First-principles data

## lithium zinc chloride (Li₆ZnCl₈) (space group Fm3̄m, cubic)
DFT-PBEsol results
length of lattice vector a: 10.16 Å

## Sn2GeSi5 (space group R3m), Bi substituting for Si (next to 4 Si), 1 in 20
DFT-r2SCAN results
length of lattice vector a: 4.115 Å
unit-cell parameter c: 40.04 Å
mean dopant–neighbour distance over the 4 closest atoms: 2.715 Å
per-atom volume change ΔV/V0: 2.541 %

## MgZn (space group P63/mmc), Al substituting for Zn, 16.7% Al
DFT-PBE results
length of lattice vector a: 5.340 Å
unit-cell parameter c: 9.002 Å
mean dopant–neighbour distance over the 6 closest atoms: 2.723 Å
per-atom volume change ΔV/V0: 1.786 %

## Mg₂SnSiN₄ (space group I4̄, tetragonal), Ge atom occupying a Si lattice site (GeSi), sublattice concentration 1/4
DFT-PBE results
length of lattice vector a: 4.752 Å
unit-cell parameter c: 8.956 Å
mean dopant–neighbour distance over the 4 closest atoms: 1.885 Å
per-atom volume change ΔV/V0: 1.359 %

## hexagonal La2O3 (space group P-3m1), Ce substituting for La, 1 in 12
DFT-PBEsol results
length of lattice vector a: 3.903 Å
unit-cell parameter c: 6.035 Å
mean dopant–neighbour distance over the 7 closest atoms: 2.470 Å
per-atom volume change ΔV/V0: -0.504 %

## WMoGe₂Si₂ (space group Cmmm, orthorhombic), Sb atom occupying a Ge lattice site (SbGe), sublattice concentration 1/12
DFT-r2SCAN results
length of lattice vector a: 4.649 Å
length of lattice vector b: 8.042 Å
unit-cell parameter c: 4.635 Å
mean dopant–neighbour distance over the 10 closest atoms: 2.736 Å
per-atom volume change ΔV/V0: 1.516 %

## TaWMo2Se8 (space group P-6m2)
PBE+D3(BJ) results
length of lattice vector a: 3.318 Å
unit-cell parameter c: 25.40 Å

## Ta2V3CN4 (space group I4/mmm)
DFT-PBEsol results
length of lattice vector a: 2.979 Å
unit-cell parameter c: 21.31 Å
crystal density: 10.24 g/cm³
nearest-neighbor distance averaged over all atoms: 2.046 Å
shortest interatomic distance: 1.903 Å

## ordered Cd₀.₇₅Zn₀.₂₅Te (space group Amm2, orthorhombic)
DFT-r2SCAN results
length of lattice vector a: 4.550 Å
length of lattice vector b: 9.123 Å
unit-cell parameter c: 12.92 Å

## ordered SnS₁.₅Se₀.₅ (space group Imm2, orthorhombic), Sb atom occupying a Sn lattice site (SbSn) (next to 4 S and 2 Se), sublattice concentration 1/8
DFT-PBEsol results
length of lattice vector a: 7.356 Å
length of lattice vector b: 7.472 Å
unit-cell parameter c: 10.47 Å
mean dopant–neighbour distance over the 6 closest atoms: 2.671 Å
per-atom volume change ΔV/V0: -0.019 %

## In₃GaAs₂Sb₂ (space group P4̄m2, tetragonal)
DFT-PBE results
length of lattice vector a: 4.464 Å
unit-cell parameter c: 12.61 Å

## LuScSi₂O₇ (space group C2, monoclinic), N atom occupying an O lattice site (NO) (site 3 of 4), sublattice concentration 1/21
DFT-PBE results
length of lattice vector a: 6.680 Å
length of lattice vector b: 8.732 Å
unit-cell parameter c: 4.756 Å
mean dopant–neighbour distance over the 2 closest atoms: 1.703 Å
per-atom volume change ΔV/V0: 0.559 %